DFT results

We ran RPBE//PBE0-D3(BJ) on the gas-phase reaction Al(N(CH3)2)(CH3)2 → AlH(CH3)2 + CH3NCH2 (remark: the same calculation in ωB97M-V missed its lab check on main-group barriers; the saddle lies below the separated products) and found that its ΔH‡(298 K), single step is 142.1 kJ/mol.